{"compound": "Cu3Al(100)/rhombohedral CuAlO2(01-12) Schottky contact", "method": "r2SCAN+rVV10 with HSE06 band edges", "remark": "this method failed a lab check: a barrier's change between two metals on one substrate", "electron Schottky barrier [eV]": 1.86, "hole Schottky barrier [eV]": 1.64}